Simulation summary

amorphous InZnO_x (In/Zn = 1/5), O atom (bonded to 4 Zn; 3.59 Å from the defect) at interstitial H (charge +1; as a hydroxyl; nearest metals Zn at 2.2 Å, Zn at 2.4 Å, Zn at 2.4 Å, Zn at 2.7 Å and In at 2.7 Å) by r2SCAN meta-GGA (remark: such values missed their lab check; a learned potential made the glass; includes a lasting rearrangement of the glass) → C_Q(¹⁷O) 2.81 MHz, asymmetry η$_Q$ of the quadrupole coupling tensor 0.71